Relaxed structures from a DFT study of interstitial C near the interface of HfO2/SiO2 on Si(001) (model 2)

They can include metastable forms and reference structures, such as a clean host or a free molecule. Learned potentials proposed many of the starting structures, and made any amorphous part.

A periodic cell (CH8Hf66O260Si244), relaxed in HSE06:
579
Lattice="10.8885 10.8885 0 -10.8885 10.8885 0 -0.2638 -0.329 39.0348" pbc="T T T"
O -2.941 7.968 0.215
O 7.936 7.951 0.231
O 2.728 8.053 0.288
O 2.719 18.948 0.286
O -8.228 13.429 0.381
O 2.666 13.455 0.375
Si 1.639 6.88 0.623
Si 8.997 9.149 0.578
Si -1.872 9.158 0.572
Si 1.634 17.773 0.62
Si -1.935 3.415 0.743
Si -4.058 6.868 0.687
Si 6.817 6.855 0.705
Si 1.577 12.302 0.744
Si -3.533 12.495 0.651
Si 7.331 12.491 0.664
Si -1.923 14.31 0.746
Si -7.061 9.175 0.758
Si 3.834 9.171 0.758
Si -9.325 12.284 0.758
Si -7.152 14.568 0.821
Si 3.744 14.591 0.818
Si -0.123 8.008 1.759
Si -0.13 18.897 1.758
Si -2.873 5.222 1.923
Si -5.427 13.382 1.872
Si 5.454 13.394 1.881
Si -2.874 16.106 1.931
Si -0.13 2.513 1.973
Si -0.121 13.403 1.971
Si 2.609 5.29 2.081
Si -5.532 8.017 2.091
Si 5.351 8.014 2.104
Si -8.229 10.706 2.065
Si -2.803 10.74 2.053
Si 2.662 10.712 2.051
Si 8.077 10.738 2.061
Si 2.609 16.189 2.082
Si -1.436 6.617 3.209
Si -1.437 17.506 3.212
Si 1.207 9.328 3.272
Si -6.801 12.068 3.324
Si 4.083 12.072 3.323
Si -4.206 14.784 3.335
Si 6.684 14.794 3.335
Si 1.202 20.211 3.277
Si 1.195 3.924 3.351
Si 4.008 6.607 3.417
Si -4.2 9.417 3.405
Si 6.685 9.415 3.414
Si -1.376 12.019 3.395
Si 9.507 12.017 3.399
Si 1.199 14.816 3.351
Si 4.013 17.504 3.414
Si -2.783 7.984 4.634
Si -8.232 13.445 4.638
Si 2.656 13.446 4.641
Si -2.785 18.871 4.638
Si -0.137 5.295 4.687
Si 2.59 7.995 4.669
Si -0.056 10.661 4.737
Si -2.799 13.424 4.668
Si 8.087 13.427 4.667
Si -5.534 16.121 4.738
Si 5.354 16.126 4.738
Si -0.136 16.184 4.687
Si 2.591 18.883 4.67
Si -0.059 21.549 4.739
Si -5.547 10.734 4.773
Si 5.337 10.738 4.774
Si -1.47 3.911 6.041
Si -4.15 6.629 6.022
Si 1.253 6.632 6.037
Si -9.569 12.063 6.021
Si 1.318 12.065 6.022
Si -1.47 14.799 6.042
Si -4.151 17.514 6.023
Si 1.255 17.519 6.038
Si -6.937 9.346 6.055
Si -1.45 9.32 6.059
Si 3.95 9.346 6.055
Si -4.154 12.094 6.068
Si 6.732 12.097 6.067
Si -6.911 14.782 6.072
Si 3.978 14.784 6.072
Si -1.451 20.209 6.062
Si -0.067 2.54 7.362
Si -2.818 5.273 7.405
Si 2.616 5.278 7.402
Si -5.543 7.974 7.377
Si -0.088 7.973 7.42
Si 5.345 7.974 7.376
Si -8.261 10.714 7.425
Si -2.811 10.706 7.404
Si 2.627 10.714 7.426
Si 8.075 10.707 7.403
Si -5.516 13.444 7.424
Si -0.067 13.428 7.363
Si 5.372 13.446 7.425
Si -2.817 16.16 7.406
Si 2.617 16.166 7.404
Si -0.087 18.861 7.42
Si 1.266 3.905 8.745
Si -4.181 9.328 8.739
Si 6.707 9.328 8.739
Si -1.436 12.08 8.735
Si 9.453 12.08 8.734
Si 1.266 14.793 8.747
Si -1.455 6.617 8.764
Si 3.986 6.633 8.767
Si 1.262 9.345 8.776
Si -6.876 12.067 8.751
Si 4.013 12.067 8.751
Si -4.163 14.818 8.787
Si 6.725 14.819 8.787
Si -1.455 17.506 8.764
Si 3.987 17.521 8.767
Si 1.263 20.233 8.775
Si -0.109 5.249 10.111
Si -2.819 7.977 10.114
Si 2.635 8.001 10.147
Si -5.529 10.691 10.092
Si -0.135 10.685 10.107
Si 5.359 10.691 10.092
Si -8.231 13.445 10.081
Si 2.658 13.445 10.081
Si -2.752 13.469 10.12
Si 8.136 13.468 10.12
Si -0.108 16.138 10.111
Si -5.54 16.171 10.137
Si 5.349 16.171 10.138
Si -2.819 18.866 10.113
Si 2.635 18.89 10.147
Si -0.135 21.573 10.106
Si -9.628 12.071 11.359
Si -4.129 12.057 11.379
Si 1.262 12.071 11.36
Si 6.76 12.056 11.38
Si -4.164 6.633 11.496
Si 1.226 6.618 11.453
Si -1.495 9.334 11.505
Si -6.872 9.369 11.502
Si 4.017 9.369 11.503
Si -6.878 14.782 11.481
Si 4.01 14.782 11.482
Si -4.164 17.523 11.495
Si 1.226 17.507 11.454
Si -1.496 20.223 11.505
Si -1.418 3.935 11.558
Si -1.418 14.824 11.558
Si 0.02 2.511 12.807
Si 2.6 5.268 12.784
Si -2.859 10.742 12.834
Si 8.029 10.741 12.836
Si -8.306 10.771 12.753
Si 2.582 10.77 12.754
Si -5.444 13.381 12.754
Si 0.022 13.401 12.807
Si 5.445 13.38 12.755
Si 2.6 16.157 12.785
Si -2.841 5.292 12.921
Si -0.15 7.94 12.852
Si -5.471 8.03 12.866
Si 5.418 8.03 12.867
Si -2.841 16.182 12.919
Si -0.15 18.83 12.853
Si 4 6.621 14.087
Si 1.258 9.357 14.082
Si -6.92 12.135 14.076
Si -1.399 12.067 14.105
Si 3.968 12.134 14.076
Si 9.488 12.067 14.109
Si 4.001 17.51 14.088
Si 1.259 20.247 14.081
Si 1.377 3.841 14.223
Si -4.158 14.699 14.226
Si 1.377 14.732 14.225
Si 6.73 14.697 14.229
Si -1.544 6.686 14.348
Si -4.227 9.478 14.309
Si 6.661 9.477 14.312
Si -1.544 17.577 14.349
Si -5.929 15.779 15.302
Si 4.959 15.779 15.302
Si -0.347 4.927 15.37
Si -8.084 8.171 15.358
Si 2.804 8.168 15.359
Si -0.239 10.535 15.426
Si -7.495 13.997 15.411
Si 3.392 13.997 15.411
Si -0.346 15.819 15.371
Si -0.238 21.424 15.427
Si -2.508 2.66 15.538
Si -6.014 10.539 15.529
Si 4.872 10.538 15.529
Si -2.506 13.55 15.531
Si -2.607 8.46 15.681
Si 8.282 8.461 15.687
O -1.463 3.859 15.894
O -7.02 9.297 15.888
O 3.868 9.295 15.888
O -1.462 14.748 15.891
O -1.357 9.465 15.994
O -1.355 20.354 15.997
O 2.078 7.472 16.635
H -10.476 11.17 16.605
H 0.411 11.17 16.605
O 2.079 18.363 16.635
H 5.266 5.242 16.717
O 0.443 5.343 16.709
H 5.265 16.13 16.718
O 0.436 16.239 16.714
O -2.832 12.784 16.93
O 8.054 12.787 16.94
O -5.831 11.288 16.974
O 5.053 11.287 16.974
O -7.091 13.593 16.979
O 3.793 13.594 16.979
O -3.323 8.324 17.167
O 7.571 8.324 17.175
Si 1.185 6.479 17.52
Si 1.186 17.372 17.522
Si -6.234 12.571 17.893
Si 4.646 12.568 17.895
O 0.018 7.353 18.206
O 0.025 18.25 18.213
Si -3.272 12.348 18.428
Si 7.608 12.348 18.437
O 2.133 5.638 18.535
O -3.31 10.712 18.492
O 7.576 10.711 18.5
O 2.138 16.528 18.53
Si -3.309 9.102 18.596
Si 7.579 9.101 18.605
O 6.082 12.948 18.587
O -4.797 12.952 18.582
O -6.982 7.431 19.073
O 3.892 7.437 19.068
O -7.287 12.38 19.139
O 3.588 12.377 19.135
O -1.999 8.604 19.416
O -6.739 9.961 19.392
O 4.151 9.963 19.394
O -2 19.491 19.43
O -4.564 8.545 19.489
O 6.319 8.543 19.492
O -2.231 12.917 19.535
O -2.246 2.03 19.55
Si -0.547 7.902 19.6
Si -0.542 18.798 19.607
Si 3.07 6.195 19.709
Si 3.078 17.079 19.706
Si -6.134 8.55 19.868
Si 4.746 8.548 19.867
Si -7.255 11.22 20.23
Si 3.634 11.221 20.232
O 4.181 5.181 20.252
O 0.565 8.785 20.296
O 4.175 16.058 20.264
O 0.573 19.678 20.304
O -0.425 3.803 20.575
O -0.93 6.601 20.557
O -0.415 14.699 20.558
O -0.921 17.498 20.565
Si -1.244 2.4 20.809
O -4.113 5.812 20.771
Si -1.23 13.293 20.793
O -4.096 16.693 20.772
O 2.017 6.579 20.909
O -8.667 10.783 20.942
O 2.026 17.47 20.904
O -0.161 1.154 20.997
O 2.229 10.777 20.957
O -0.14 12.055 20.99
Si -5.465 16.012 21.283
Si 5.417 16.012 21.295
O -6.634 8.382 21.419
O 4.242 8.372 21.415
O -6.309 11.56 21.479
O 4.596 11.577 21.463
Hf -2.629 6.717 21.693
Hf 1.943 8.521 21.725
O -3.903 10.467 21.724
O -5.308 14.462 21.661
O 5.578 14.465 21.684
Hf -2.62 17.605 21.698
Hf 1.967 19.407 21.72
Hf 0.241 5.251 21.822
O 6.999 10.486 21.765
Hf 0.256 16.135 21.814
Si -9.873 11.443 21.918
Si 1.02 11.447 21.925
O -2.109 2.448 22.187
O -1.786 8.65 22.244
O -2.1 13.341 22.168
O -1.787 19.557 22.278
Si -5.195 11.11 22.513
Si 5.677 11.106 22.525
O 6.816 7.952 22.623
O -4.059 7.963 22.656
Si -3.186 9.365 22.681
Si 7.682 9.35 22.707
O -10.197 10.029 22.698
O 0.67 10.035 22.696
O -1.691 5.455 22.798
O -5.8 5.765 22.808
O 5.081 5.759 22.793
O -1.67 16.338 22.794
O -9.23 12.485 22.922
O 1.671 12.481 22.933
O 0.563 7.379 22.983
O 0.595 18.262 22.971
O -0.003 3.731 23.073
O 2.022 5.044 23.135
O 0.015 14.607 23.054
O 2.045 15.922 23.123
O -4.805 12.383 23.442
O -7.951 8.198 23.523
O 2.91 8.198 23.519
O 6.053 12.376 23.474
Hf -5.953 7.733 23.644
Hf 4.913 7.739 23.611
Hf -5.464 14.426 23.597
Hf 5.415 14.435 23.619
O -5.486 9.991 23.684
O 5.342 9.967 23.651
Hf -1.766 3.339 23.926
Hf -1.753 14.226 23.906
Hf -0.522 8.884 24.045
Hf -0.475 19.751 24.043
Hf 1.622 3.205 24.118
O 8.035 9.995 24.148
O -2.75 10.071 24.068
Hf 1.629 14.096 24.125
O -3.667 14.885 24.245
O -3.683 3.995 24.277
O -7.202 13.724 24.287
O 3.692 13.721 24.324
Hf 1.952 6.582 24.473
Hf 1.979 17.46 24.466
O -1.937 7.753 25.01
O -1.908 18.607 24.959
O -0.124 2.429 25.212
O 3.814 6.577 25.18
Hf -4.187 11.285 25.22
Hf 6.691 11.31 25.244
O -0.114 13.315 25.208
O 3.837 17.455 25.184
O -4.737 7.549 25.316
O 6.148 7.528 25.258
O -2.606 12.761 25.26
O 8.279 12.762 25.273
O 0.666 16.121 25.345
O 0.648 5.253 25.376
O 0.072 10.269 25.433
O 0.068 21.147 25.441
O 0.652 7.847 25.621
O 0.679 18.722 25.599
O -5.649 15.287 25.819
O -1.785 4.504 25.91
O 5.231 15.286 25.87
O -1.774 15.379 25.899
O 2.055 3.352 26.133
Hf -0.913 6.367 26.148
O -5.051 12.875 26.074
O 5.838 12.878 26.149
O 2.056 14.242 26.146
Hf -0.892 17.236 26.118
Hf -1.069 0.849 26.316
Hf -1.068 11.741 26.291
Hf -3.703 3.627 26.402
Hf 7.538 8.579 26.382
O 5.714 10.062 26.432
Hf -6.944 13.655 26.383
Hf 3.936 13.658 26.424
Hf -3.704 14.498 26.358
Hf -3.376 8.58 26.483
O -5.153 10.075 26.475
O -2.658 10.501 26.541
O 8.223 10.512 26.566
Hf 5.181 6.318 26.736
Hf -5.706 6.316 26.778
Hf 0.223 3.724 27.013
Hf 0.235 14.606 27.021
O -7.758 8.815 27.233
O 3.093 8.835 27.23
Hf 1.191 9.43 27.168
Hf -9.658 9.464 27.18
O -7.504 11.892 27.259
O 3.355 11.886 27.267
O -4.028 5.258 27.537
O -1.904 7.583 27.516
O -4.02 16.142 27.487
O -1.9 18.467 27.458
O -1.146 2.345 27.695
O -1.144 13.224 27.69
O 6.307 7.799 27.791
O 0.092 0.086 27.897
O -0.199 5.549 27.881
O -4.601 7.797 27.883
O 0.061 10.954 27.897
O -0.167 16.44 27.854
Hf 4.504 10.157 28.116
O 3.846 6.245 28.25
Hf -6.391 10.159 28.159
O -3.665 13.695 28.27
O 7.246 13.711 28.305
O -6.95 14.436 28.265
O 3.877 14.406 28.329
O 3.838 17.109 28.258
O 0.764 18.9 28.446
O 1.117 2.72 28.507
O 0.755 8.008 28.483
O 1.123 13.611 28.53
O -4.418 10.157 29.125
O 6.49 10.157 29.055
Hf -7.978 12.867 29.145
O -8.568 10.029 29.191
O 2.328 10.052 29.228
Hf 2.906 12.789 29.18
Hf -0.951 7.119 29.33
Hf -8.161 7.745 29.272
Hf 2.737 7.776 29.297
Hf -0.947 18.05 29.279
O 4.627 11.748 29.427
Hf -3.682 15.426 29.446
Hf -0.346 1.417 29.485
Hf -3.706 4.506 29.533
O -6.293 11.764 29.473
Hf -0.364 12.281 29.457
O 4.496 8.651 29.62
Hf -4.296 12.207 29.602
Hf 6.625 12.182 29.573
O -6.424 8.638 29.667
O -2.279 11.714 29.714
O 8.637 11.696 29.674
O -1.986 16.375 29.727
O -2.009 5.458 29.792
Hf 6.449 8.173 29.82
Hf -4.494 8.146 29.926
Hf 4.167 4.846 29.965
O -4.952 6.036 29.996
O 6 6.082 29.955
Hf 4.14 15.687 30.007
O -2.343 8.43 30.14
O -2.31 19.36 30.056
O -5.203 14.164 30.248
O 5.665 14.102 30.265
O -9.288 12.161 30.522
O 1.517 12.154 30.503
O 2.738 16.959 30.531
O 2.827 6.145 30.576
O 2.847 3.423 30.65
O -0.384 10.501 30.809
O 10.517 10.51 30.795
O 2.909 14.18 30.806
O -0.107 6.381 30.995
O -0.351 13.762 31.037
O -0.141 17.353 30.992
O -0.342 2.835 31.053
O 1.777 8.248 31.105
O 1.785 19.137 31.071
Hf -9.266 10.22 31.206
Hf 1.638 10.211 31.213
Hf -2.356 10.328 31.258
Hf 8.533 10.34 31.262
O -2.943 14.69 31.265
O -3.021 3.78 31.362
O 7 11.987 31.518
Hf -1.128 15.634 31.543
Hf -1.148 4.668 31.583
O -3.939 12.074 31.551
O 6.803 9.163 31.667
O -4.139 9.268 31.719
Hf 1.412 13.632 32.03
Hf 1.519 2.737 32.084
O 3.386 10.387 32.087
O 4.946 15.627 32.142
O -5.848 15.707 32.128
O -7.526 10.251 32.16
Hf 1.581 6.515 32.267
Hf 6.152 13.77 32.317
Hf -4.58 13.935 32.286
Hf 1.57 17.456 32.252
O 0.845 4.569 32.519
O -5.395 7.372 32.546
O 0.836 15.501 32.48
O 5.324 7.482 32.688
O -9.822 11.565 32.937
O 1.157 11.659 32.928
O 4.659 12.548 32.858
C -6.357 12.596 32.935
O -7.472 13.171 32.901
Si -6.121 6.016 33.145
Si 6.19 8.773 33.132
Si 4.756 6.033 33.196
Si -4.66 8.692 33.153
O 8.859 10.349 33.235
O -2.017 10.37 33.233
O -1.848 5.319 33.297
Si 4.207 11.068 33.282
O -1.891 16.193 33.267
O 3.219 17.216 33.339
O 3.186 6.182 33.407
Si -6.784 10.798 33.458
O 0.603 7.586 33.605
O 0.584 18.495 33.61
O 5.365 10.023 33.735
O -5.633 9.75 33.905
O -3.41 8.41 34.144
O 7.398 8.447 34.167
O -4.363 14.184 34.218
O 6.556 14.238 34.183
Si 1.701 11.835 34.444
O 1.618 13.527 34.407
O 1.453 2.55 34.482
O -5.299 5.784 34.501
O 5.637 5.76 34.514
Si -9.324 11.755 34.462
Si -2.295 9.539 34.595
Si 8.546 9.542 34.606
O 3.188 11.264 34.571
O -7.861 11.088 34.667
Si -1.64 16.003 34.84
Si -1.662 5.149 34.878
O -0.679 14.688 35.008
O -0.761 3.811 35.125
Si 0.053 7.635 35.101
Si 0.025 18.526 35.104
Si -4.509 4.563 35.209
O -0.925 8.926 35.218
Si -4.495 15.421 35.235
O -0.992 19.779 35.233
O -0.875 6.385 35.523
O -0.867 17.238 35.496
Si 0.734 3.523 35.622
O 0.787 11.301 35.649
Si 0.814 14.456 35.551
O -3.044 5.029 35.694
O -10.24 11.251 35.686
O -2.998 15.821 35.685
O 1.596 4.848 35.826
O -2.968 10.372 35.831
O 7.902 10.402 35.837
O 1.629 15.798 35.789
O 1.334 7.508 36.122
O 1.305 18.426 36.132
O -5.398 15.135 36.535
O 5.465 15.153 36.505
Si 1.911 6.132 36.776
Si 1.916 17.062 36.778
O 0.734 13.552 36.885
O 0.681 2.627 36.963
O 3.528 6.14 36.963
Si 0.247 12.009 37.012
O 3.531 17.07 36.974
Si 0.183 1.088 37.063
O -1.351 11.942 37.104
O -1.412 1.063 37.202
Si -2.528 10.845 37.31
Si 8.307 10.84 37.333
Si 4.67 5.159 37.58
Si 4.675 16.071 37.567
O -3.754 11.549 38.129
O 1.128 5.878 38.187
O -1.899 9.623 38.193
O 8.94 9.601 38.19
O 7.07 11.523 38.153
O 1.129 16.772 38.18
O 0.868 11.338 38.334
H -1.827 3.484 38.397
O 5.734 6.037 38.421
O -5.133 6.05 38.399
O -10.05 11.293 38.367
H -1.813 14.372 38.398
O 3.937 4.073 38.495
O 3.947 14.991 38.497
H -6.701 9.443 38.584
H 4.2 9.431 38.584
